Calculated properties

Calculations on an O vacancy near the interface of Al2SiO5 on GaN(0001) (5.0 Å into the amorphous Al2SiO5 from interface 1, the Ga face, (0001), of GaN against Al2SiO5, at a site bonded to 2 Al + 1 Si) with hybrid DFT (HSE06) (remark: one site in one model; not converged with the cell's size; a lower structure may be missing; this method missed its lab check) yield a (+2/0) charge transition level above the VBM of GaN of 2.67 eV, an energy from the +2/0 defect transition level up to the GaN CBM of 0.54 eV, a thermodynamic charge-state transition energy (+2/0) measured from the valence band top of amorphous Al$_{2}$SiO$_{5}$ of 3.53 eV and an E$_{CBM}$(a-Al$_{2}$SiO$_{5}$) − ε(+2/0) of 2.19 eV.

With RPBE//rev-vdW-DF2, we obtain for the reaction Rh(cod)(Cp)* → Rh(cod)* + (Cp)* on Rh(100) (cod: 1,5-cyclooctadiene) (remark: the path may rise further; only an estimate, as no saddle converged) a transition-state energy relative to the adsorbed reactant of 0.79 eV and a transition-state level on the energy profile, with the gas-phase reactant as zero of 0.52 eV.

Calculations on Al(CH$_{3}$CH(CH$_{2}$)CH$_{3}$)2(ads) + ZrF$_{4}$(ads) → Al(CH$_{3}$CH(CH$_{2}$)CH$_{3}$)2F(ads) + ZrF$_{3}$(ads) on Al-terminated D0₂₃-ZrAl$_{3}$(110) with harmonic transition-state theory on optB88-vdW//rev-vdW-DF2 (remark: the same calculation in rev-vdW-DF2 missed its lab check on barriers; the saddle has no imaginary mode on a rigid slab) yield a log10 of the forward rate constant in s⁻¹ at 200 °C, per site at unit coverages of 4.3, a log10 of the forward rate constant in s⁻¹ at 300 °C, per site at unit coverages of 5.9, a log10 of the forward rate constant in s⁻¹ at 400 °C, per site at unit coverages of 7.1 and a log10 of the backward rate constant in site⁻¹ s⁻¹ at 300 °C and unit coverages of 10.3.

Calculations on a C atom (in C6H5S; bonded to H and 2 C, and to Ru of the surface; C-C 1.44 to 1.45 Å, C-surface Ru 2.20 Å; one of 3 alike) of reacted PhSH (split into C6H5S (on O and Ru) and H (on Ru)) on O(2×2)/Ru(0001) surface with hcp-site O at 1/4 ML coverage (coverage 0.99 per nm²) with PBEsol ΔSCF on r²SCAN+rVV10 geometries (remark: not checked against measurements; other products may be lower) yield a core-level C 1s binding-energy shift (relative to C bonded to H and 2 C in gaseous PhSH, a mean over 3 such atoms, after adding the adsorbate-free surface's work function) of -1.01 eV.

Calculations on a PtSSe (Se-Pt-S from the bottom) on SnS$_{2}$ bilayer with the top layer displaced halfway from the AbC AcB toward the AbC BaC stacking (sites lettered from the bottom, anions in capitals, strained to a common lattice) with r²SCAN+rVV10 (remark: not checked against measurements) yield a stacking energy with respect to AbC AcB of 20.28 meV per unit cell, an interlayer distance between facing atomic planes of 3.249 Å and an electrostatic potential step Δφ across the slab (vacuum above minus below) of -778.5 mV.

With r²SCAN+rVV10, we obtain for the reaction AlMe3 → AlMe2* + Me* (dissociative adsorption) on bare rutile TiO$_{2}$(110) (1.15 nm² cell) (remark: sensitive to the slab's thickness) a ZPE(TS) − ZPE(adsorbed state) of -0.01 eV, a zero-point vibrational contribution to the energy of the activated complex, relative to the separated reactants of 0.01 eV and a ΔZPE_ads before reaction of 0.02 eV.

With HSE06 on r²SCAN geometries, we obtain for an In atom (bonded to 5 O at 2.00 to 2.31 Å) in amorphous In-Ga-Zn oxide (In:Ga:Zn = 10:1:1) (defect-free, quenched sample 7) (remark: such values missed their lab check, which had only other elements; a learned potential made the glass) a C_Q (e²qQ/h) of ¹¹⁵In of -371 MHz.

With LAK on r²SCAN geometries, we obtain for an O atom (bonded to 2 In, 1 Ga and 1 Zn; 3.85 Å from the defect) at interstitial H (charge -1; as a hydroxyl; nearest metals Ga at 2.5 Å, Ga at 2.5 Å, Ga at 2.8 Å, In at 2.8 Å and In at 3.0 Å) in amorphous oxide with a metal composition of In:Ga:Zn = 1:2:1 (remark: such values missed their lab check; a learned potential made the glass; it may ionize in a larger cell; metals trap two of the electrons, and in HSE06 such forms are almost never as stable as charge +1; includes a lasting rearrangement of the glass) a ¹⁷O quadrupolar coupling constant C_Q of -2.64 MHz.

With r²SCAN+rVV10, we obtain for W(CO)$_{6}$/GaN(0001) with NH$_{2}$ and NH$_{3}$ on the top-layer Ga atoms in a 3:1 ratio (coverage 0.95 per nm², intact) (remark: the slab has an unscreened polarization field) an adsorbate charge state from Bader charge analysis (net charge, electron gain negative) of -0.03 e and a ΔE$_{vac}$ on adsorption of 0.03 eV.

With DFT (r2SCAN), we obtain for Mg solute in Ta$_{2}$C (P$\bar{3}$m1) (rich limits set by the pure elements or spontaneous vacancies, ignoring other compounds) (remark: this method missed its lab check) an equilibrium E$_{a}$ for Ta-vacancy-assisted diffusion from the ground-state site, Ta-rich of 8.47 eV and an equilibrium E$_{a}$ for Ta-vacancy-assisted diffusion from the ground-state site, C-rich of 7.37 eV.

With B3LYP-D4/C-PCM with no outer waters, we obtain for [Ba(C$_{2}$H$_{3}$O$_{2}$)(OH)(H$_{2}$O)$_{4}$]⁰(aq) (roughly capped trigonal prismatic, singlet, ligand bound by 2 carboxyl O; ligand, in any protonation state: acetate) a length of the bond between Ba and the carboxyl O of the ligand of 2.779 Å, a bond length R(Ba–OH) of 2.757 Å, a shortest Ba–O(water) distance of 2.773 Å and a max. barium–water bond length r(Ba–O$_{w}$) of 2.877 Å.

Calculations on an ordered monolayer of the carboxylic acid C13H26O2 (R-COOH → RCOO* + H*, R = dodecyl, H* on a surface anion) on clean hexagonal La$_{2}$O$_{3}$(0001) slab (2.99 molecules per nm², 2 per cell) with BEEF-vdW on rev-vdW-DF2 geometries (remark: this kind of calculation missed its lab check; such changes were mostly too negative; includes a rearrangement of the surface) yield a coating-induced work function change Δφ from the vacuum level shift under flat-band conditions of -0.83 eV.

Calculations on the reaction Ir(Me-amd)(CO)2* → Ir(CH3NC(CH3)NCH2)(CO)2* + H* on Ir(111) precovered with 1.9 Me-amd per nm² (1.61 nm² cell, Me-amd: N,N'-dimethylacetamidinate) with RPBE//rev-vdW-DF2 (remark: the reactant is unbound in this method, so this means little) yield a transition-state energy relative to the adsorbed reactant of 0.62 eV.

With TASK on r²SCAN geometries, we obtain for CdTe (F-43m) with Cl replacing 6.25% of the Te atoms (9.0×10²⁰ cm⁻³) (periodic array of neutral dopants, at the undoped r2SCAN+rVV10 lattice, no spin-orbit coupling) (remark: not checked against measurements; the sampled k-points may miss some valleys) a Fermi level position above the CBM (pristine host, same electron density, compensating jellium) of 1.040 eV.

Calculations on substitutional Zn on an Hf site near the amorphous HfO$_{2}$/amorphous InGa$_{3}$Zn$_{2}$O$_{8}$ interface (2.5 Å into the amorphous HfO2 from interface 2, at a site bonded to 6 O) with TASK (remark: one site in one model; shallow levels aren't counted; includes a wider rearrangement of the stack) yield an equilibrium charge state for E$_{F}$ = E$_{VBM}$ of a-InGa$_{3}$Zn$_{2}$O$_{8}$ of 3 e and a stable charge state at the CBM of amorphous InGa$_{3}$Zn$_{2}$O$_{8}$ of -2 e.

With DFT (r2SCAN), we obtain for Mo_Si at the (011) twin boundary of MnP-type NiSi (one solute atom per 0.66 nm²) (remark: not checked against measurements) an energy change on moving the solute from a substitutional site in bulk NiSi to the most stable segregation site of -0.02 eV.

With hybrid DFT (HSE06), we obtain for interstitial O near the a-SiO$_{2}$/a-InGaZnO$_{4}$ interface (model 2) (0.4 Å into the amorphous SiO2 from interface 2, bonded to 2 O at charge +2, bonded to 1 Si + 2 Zn at charge -2) (remark: one site in one model; the defect moves or rebonds away from this site) an integrated spin density in charge state -2 of 0.00 μB, a shortest bond length of the O atom, to Si, charge state -2 of 1.816 Å and an IAO partial charge on O (charge state -2) of -1.19 e.

Calculations on substitutional Pt (PtRe) in Re (P6$_{3}$/mmc) with PBEsol on r²SCAN geometries (remark: not checked against measurements) yield a solution energy of Pt relative to bulk Pt of -0.72 eV.

With PBEsol ΔSCF on r²SCAN+rVV10 geometries, we obtain for a surface Co atom (bonded to 9 Co, and to N of the adsorbate; 0.3 Å above the adsorbate-free surface's top heavy atom) beside intact adsorbed NMe3 on bare Co(0001) (coverage 1.19 per nm²) (remark: its lab check passed, but had no case like this; about the mean of a spin-split line) a Co 2p3/2 relative binding energy (substrate line set to zero) of -0.15 eV.

With RPBE//r²SCAN+rVV10, we obtain for the ligand transfer F* + SiH2Cl2 → Cl* + SiH2FCl, which hands Cl to a top Ga atom (originally bonded to 3 F and 2 O) on surface-fluorinated β-Ga$_{2}$O$_{3}$(010), 11.6 F nm⁻² (1.37 nm² cell) (remark: not checked against measurements; the surface is metastable, as it has a lower form) an adsorption energy E$_{ads}$ prior to reaction, with negative values for exothermic adsorption of 0.58 eV and a reaction energy to the adsorbed products, referenced to the separated reactants, excluding desorption of 0.02 eV.

With hybrid DFT (HSE06), we obtain for Rh on Li's site in ferroelectric LiNbO3 (R3c) a ZPL of the conduction-band-to-defect transition (initial charge state +3) of 3.54 eV, a Franck-Condon shift d$_{FC}$ for capture of an electron by a center of charge +3 of 0.85 eV, a mean energy of the phonons coupled to electron capture by a center of charge +3 of 74 meV, a lower limit of the Huang-Rhys parameter for electron capture at q = +3 of 11.5, a classical ΔE$_{b}$ for nonradiative electron capture at charge +3 of 2.12 eV and an E$_{em}$ (radiative e⁻ capture, initial charge +3) of 2.69 eV.

Calculations on an unsupported ultrathin film of rutile-phase GeO$_{2}$ (P42/mnm) consisting of 4 cation planes parallel to (110) (2×1 cell, with 1 × (O replaced by 2 Cl) on each face per 36 Å² cell) with LDA on r²SCAN+rVV10 geometries (remark: not checked against measurements) yield a surface formation energy (mean of both faces, relative to the crystal and free HCl and H2O at 0 K) of 0.67 J/m², a ΔE$_{f}$ with respect to the bulk rutile (P42/mnm) phase and free HCl and H$_{2}$O at 0 K of 188.1 meV per cation, a reaction energy relative to the bare film per O replaced by 2 Cl, consuming HCl and releasing H$_{2}$O (negative if favorable) of -1.347 eV and a vacuum-level difference ΔE$_{vac}$ between the two sides (absolute value) of 0.00 eV.

With rev-vdW-DF2, we obtain for Si$_{2}$H$_{6}$ adsorbed on a CoSi$_{2}$(111) slab, Si-terminated and precovered with 3.4 EtCp per nm² (1.49 nm² cell) (remark: the layer has a lower arrangement that the search missed) a longest Si–H bond in the adsorbed species of 1.50 Å and a Si–Si bond distance in the adsorbate of 2.35 Å.

Calculations on the short-circuited Rh/o-Hf$_{0.5}$Zr$_{0.5}$O$_{2}$/Rh heterostructure (polar Pca2_1 phase, all layers (111)-oriented) (6 cation planes thick, ordered alloy, fcc Rh strained to fit the film, abrupt single-domain model, polarization counted from cubic fluorite, with 1/2 O added for each outermost cation at its top interface, polarized away from the top interface) with TASK on r²SCAN+rVV10 geometries (remark: not checked against measurements) yield an out-of-plane E-field in the film (negative if depolarizing) of -3.4 MV/cm.

With RPBE//r²SCAN+rVV10, we obtain for the reaction O-AlMeCl* + NH2 → O-AlCl(CH2)* + NH3 (hydrogen abstraction by a radical; following O-H* + AlMe2Cl → O-AlMeCl* + CH4; the grafted Al is bonded to one O and one OH of the surface) on SiO$_{2}$(101) (α-cristobalite, 4.9 single silanols/nm²) (1.63 nm² cell) (remark: not checked against measurements; a lower path may exist; depends by tenths of an eV on whether the radical is hydrogen-bonded; depends on whether the radical takes a hydrogen bond) an activation energy from the adsorbed state of 0.19 eV, a relative energy of the TS (separated reactants = 0) of 0.20 eV and an E$_{a}$,rev (from adsorbed products) of 0.54 eV.

Calculations on CH$_{3}$C(CH$_{2}$)N(ads) → CH$_{3}$C(CH)N(ads) + H(ads) on Al/Cu-terminated θ-CuAl$_{2}$(101) with RPBE//rev-vdW-DF2 (remark: the surface itself rearranges) yield a transition-state energy relative to the adsorbed reactant of 1.33 eV.

Calculations on vacant O site in amorphous In–Nb oxide (In:Nb = 5:1) (mean over sites) with DD-PBE0 (remark: a learned potential made the glass; not checked against measurements; only 5 of 12 sites gave a value; in r2SCAN it would probably ionise first at most sites; a larger cell would probably lower r2SCAN's barrier at most sites) yield a lowest single-step vacancy migration energy, charge state 0 of 1.58 eV.

With harmonic transition-state theory on optB88-vdW//rev-vdW-DF2, we obtain for the reaction Ru(C2H5)F4* → Ru(C2H4)F4* + H* on Al/Ru-terminated RuAl(110) (remark: the same calculation in rev-vdW-DF2 missed its lab check on barriers) a log10(k$_{1}$/s⁻¹), forward step, T = 200 °C of 2.8, a log10(k$_{1}$/s⁻¹), forward step, T = 300 °C of 4.5, a log10(k$_{1}$/s⁻¹), forward step, T = 400 °C of 5.7 and a log10 of the backward rate constant in site⁻¹ s⁻¹ at 300 °C and unit coverages of 0.9.

Calculations on an O atom (bonded to 2 Ga and 2 Zn; 2.38 Å from the defect) at an O vacancy holding two H (charge +2; as one H on metal and a hydroxyl; the missing O was bonded to 2 Ga and 2 Zn; nearest metals Ga at 1.7 Å, Ga at 2.3 Å, Zn at 2.4 Å, Zn at 2.5 Å and Ga at 3.5 Å) in amorphous Ga-Zn-O with Ga:Zn = 2:1 with DFT (r2SCAN) (remark: such values missed their lab check; a learned potential made the glass) yield a ¹⁷O quadrupolar coupling constant C_Q of -3.72 MHz and an electric field gradient asymmetry parameter of 0.74.

With LAK on r²SCAN geometries, we obtain for a Ga atom (bonded to 4 O; to 5 O without the defect; 3.90 Å from the defect) at an O vacancy holding one H (charge +1; as H on metal; the missing O was bonded to 1 In, 1 Ga and 2 Zn; nearest metals Zn at 1.9 Å, Zn at 2.0 Å, Ga at 2.1 Å, In at 2.4 Å and In at 3.3 Å) in amorphous oxide with a metal composition of In:Ga:Zn = 2:3:1 (remark: such values missed their lab check; a learned potential made the glass) a ⁷¹Ga NMR quadrupolar coupling parameter C_Q of -5.4 MHz.

Calculations on a surface O atom (bonded to Al, and to W of the adsorbate; 0.5 Å above the adsorbate-free surface's top heavy atom) beside the adsorbed product of the step WF5* → WF4* + F* (earlier: WF6 dissociates at its bond to F) on bare α-Al2O3(0001) (coverage 0.73 per nm²) with r²SCAN on r²SCAN+rVV10 geometries (remark: the product may have lower forms) yield a Bader charge on O in the ground state of -0.98 e.

With r²SCAN+rVV10, we obtain for the reaction Ta-O + HBr → Ta-Br + H-O of one molecule with one Ta-O bond in amorphous Ta2O5 (at one 1.9 Å bond picked for a low transition state and for a low product, with the attacked Ta bonded to 5 O, and the leaving O to 2 Ta at an angle of 147° to the bond) (remark: not checked against measurements; a learned potential made the glass; the search is unsure in glasses with a metal) an energy of the pre-reaction complex relative to the gas-phase molecule and the bare glass of 0.37 eV.